Calculated properties

Calculations on VZr4Ti3Si8 (Pm) with PBE yield a mean distance from the V site to its 7 nearest neighbours of 2.648 Å.